Simulation summary

With DFT-PBE, we obtain for BeMnF4 (space group I-4, no. 82) a magnetic moment per atom of 0.00 μB per atom.